rev-vdW-DF2 gives Ge2SbAlTe5 [P3m1, trigonal] an a of 4.183 Å, a cell length c of 16.90 Å, a crystal density of 6.045 g/cm³, a nearest-neighbor distance averaged over all atoms of 2.913 Å, a d_min(Ge–first shell) of 2.922 Å and a longest Ge–X distance (X = first-shell neighbor) of 3.032 Å.